Calculated properties

r2SCAN run on SnGe₂₀Si₁₁ in I4̄2m, No. 121 finished: shear modulus of elasticity = 59 GPa, Young modulus = 142 GPa